Computed values

A (001) film of ZrTiSn (about 8 Å thick (on the ordered crystal's own axes), with Ga for the outermost Sn) was studied in MS-B86bl, where its calculated bandgap equals 0.00 eV.
A Ga-on-Zn substitution in Zn2Ti3O (P4_132) (substitution level 1/8) was studied in MACE-MPA-0 (machine-learned potential), where its ΔE_sub equals -0.63 eV.
Within HSE06, a Nb-on-W substitution in ordered ZrW0.5Mo1.5 (R-3m) (substitution level 1/4) is found to have a ΔE_sub of 0.06 eV.
Within r2SCAN+rVV10, the (001) surface of Fe2Ni5 (C2/c) (12.7 Å film) (remark: doubtful: it includes the strain energy of another functional's geometry) is found to have a γ_surf of 2.94 J/m².
A neutral missing Zn atom (site 1 of 2) in Zn3MgSi2O8 (C2) (28-atom host supercell) was studied in SCAN+rVV10, where its calculated maximum gap around the Fermi energy equals 3.741 eV and its calculated gap between the highest occupied and lowest unoccupied levels equals 0.000 eV.
Within r2SCAN+rVV10, Nb2MoWSe8 (Pmm2) is found to have a calculated bandgap of 0.00 eV.
A Hf-on-Ca substitution in CuCa2O3 (Immm) (substitution level 1/10) was studied in vdW-DF2, where its D(E) averaged from about 0.4 eV below to about 0.4 eV above EF equals 0.222 states/eV per atom.
Within r²SCAN, a (101)-oriented RhFeTa4 surface (P4/mcc) (film 3.9 angstroms in thickness) is found to have a γ_surf of 2.74 J/m².
A Ta-on-Ti substitution (next to 6 Ge, 4 Si, 2 Ti and 2 W) in WTi3Ge4Si4 (P2) (substitution level 1/6) was studied in PET-OMat-S (machine-learned potential), where its ΔE_sub equals 0.53 eV.
Within r2SCAN+D3(BJ)-ATM, a vanadium-on-Cd substitution (site 4 of 4) in HgCd4SeTe4 (Cm) (substitution level 1/12) (remark: doubtful: the moment doesn't fit the electron count, so bands are partly filled on this k-mesh) is found to have a net μ_spin per cell of 2.83 Bohr magnetons and a highest spin magnetic moment among all atomic sites of 2.568 Bohr magnetons.
Within LDA, SnRhIrHf (I-4m2) (remark: doubtful: it includes the strain energy of another functional's geometry) is found to have a ΔHf of -0.75 eV per atom.
Cu2GeS2Se (Imm2) was studied in TM, where its D(E) averaged from about 0.4 eV below to about 0.4 eV above EF equals 0.095 states/eV per atom.
Within GGA-PBEsol, a (001)-oriented Ca2BN2F surface (Pnma) (film 14.9 angstroms in thickness) is found to have a γ_surf of 0.84 J/m².
The (010) surface of K2VCl3F (Immm) (9.8 Å film) was studied in LDA+U (remark: not the ground state), where its highest spin magnetic moment among all atomic sites equals 2.815 Bohr magnetons.
Neutral Se on the Pb site (site 2 of 3) in SnPb3SSe3 (R3m) (32-atom host supercell) was studied in r²SCAN, where its calculated maximum gap around the Fermi energy equals 0.566 eV and its calculated gap between the highest occupied and lowest unoccupied levels equals 0.566 eV.
A neutral O vacancy (site 1 of 3) in AgGaSe2O8 (C2/m) (48-atom cell) was studied in RS-DDH, where its calculated maximum gap around the Fermi energy equals 4.343 eV and its calculated gap between the highest occupied and lowest unoccupied levels equals 4.343 eV.
Within vdW-DF3-opt2, a neutral missing K atom in In2KClBr2 (I4/mmm) (relative to the pure elements, supercell of 30 atoms) (remark: doubtful: it includes the strain energy of another functional's geometry) is found to have a ΔEf of 3.21 eV.
a (0001)-oriented Al3Ir surface (P6_3/mmc) (film 3.9 angstroms in thickness) was studied in GGA-PBEsol, where its work function Φ equals 3.53 eV.
Within r²SCAN, Cd substituting for Ga in Sr3Ga3Si2SbO14 (P321) (1 in 6) is found to have a ΔE_sub of 4.63 eV.
A Re-on-Pd substitution in PdSe2 (Pa-3) (substitution level 1/8) was studied in optB88-vdW (remark: doubtful: it includes the strain energy of another functional's geometry), where its ΔE_sub equals 0.28 eV.
Within GGA-PBEsol, As substituting for Ge (site 2 of 4) in Sc2Nb3Ge3 (Amm2) (1 in 12) is found to have a ΔE_sub of -0.41 eV.
Within r2SCAN+SOC, the (10-10) surface of Mg6Pt2Ag (P-3m1) (11.9 Å film) is found to have a D(E) averaged from about 0.2 eV below to about 0.2 eV above EF of 0.353 states/eV per atom.
Within GGA-PBEsol, a (100)-oriented D022 Al3V surface (film 5.6 angstroms in thickness) is found to have a work function Φ of 4.49 eV.
Within r²SCAN, Ni2FeCa4C5 (C2/m) (remark: not the ground state) is found to have a net spin moment of 0.23 μB per atom.
Within PET-OMAD-S+D3(BJ) (machine-learned potential), Y2CI2 (R-3m) is found to have a wavenumber of the lowest-lying optical phonon at the Brillouin zone centre (negative if imaginary) of 62.01 1/cm.
Within HISS, PbUO4 (Pbcm) is found to have a calculated maximum gap around the Fermi energy of 4.040 eV and a calculated gap between the highest occupied and lowest unoccupied levels of 4.040 eV.
Within GGA-PBEsol, a film with its surfaces parallel to the (110) planes of PdRhScMg (~11 Å thick, outermost Mg replaced by Li) is found to have a work function Φ of 3.99 eV.
Within r2SCAN+rVV10, the (110) surface of YFeF6 (Fm-3m) (8.7 Å film) is found to have a highest spin magnetic moment among all atomic sites of 4.047 Bohr magnetons.
Within BEEF-vdW, Al4Pt4Ba (I4/m) is found to have a D(E) averaged from about 0.2 eV below to about 0.2 eV above EF of 0.361 states/eV per atom.
Co2CuGe2 (P2/c) was studied in HSEsol, where its D(E) averaged from about 0.4 eV below to about 0.4 eV above EF equals 0.219 states/eV per atom, its spin polarization near EF equals 17.89 % and its highest spin magnetic moment among all atomic sites equals 1.563 Bohr magnetons.
Within vdW-DF-cx, a (110)-oriented ZnNiHfMg surface (F-43m) (film 11.1 angstroms in thickness) is found to have a calculated bandgap of 0.00 eV.
Er substituting for Al in Ga2Al2N3P (Cmm2) (1 in 8) was studied in PBE0, where its calculated maximum gap around the Fermi energy equals 1.823 eV, its calculated gap between the highest occupied and lowest unoccupied levels equals 1.823 eV, its net μ_spin per cell equals 3 Bohr magnetons and its highest spin magnetic moment among all atomic sites equals 2.969 Bohr magnetons.